Simulation summary

formula	symmetry	system	theory	remark	interatomic distance d_Al–O from the defect Al, averaged over 3 adjacent O atoms [Å]
beta-gallium sesquioxide	C2/m, monoclinic	(Al_Ga–Ga_i) defect complex, Ga site with CN = 4, q = +1, Cs defect geometry	HSE06 at r2SCAN's lattice	the structure may be metastable in r2SCAN	1.740